First-principles data

Crystal; System; Functional; Remark; Result
Ga-site-doped InGaZnO₄ (R3m, Hf/(Hf + Ga) = 4 at.%, N_Hf = 4.9×10²⁰ cm⁻³); crystal with Ga and Zn in separate layers, periodic array of neutral dopants, at the undoped r2SCAN lattice, no spin-orbit coupling; LAK on r2SCAN geometries; not checked against measurements; Fermi level relative to the conduction band minimum 0.749 eV
decomposition of chemisorbed or physisorbed NH₃ to surface-bound NH₂ and H on Ni/Si-terminated NiSi(111); -; harmonic transition-state theory on RPBE//rev-vdW-DF2; -; "log10 of the forward rate coefficient in s⁻¹ at 200 °C 6.0; log10 of the forward rate coefficient in s⁻¹ at 300 °C 7.1; log10 of the forward rate coefficient in s⁻¹ at 400 °C 7.9; log10 of the reverse rate constant in s⁻¹ at 300 °C, per site at unit coverages 1.3; log10 of the reactive sticking coefficient at 300 °C -2.9"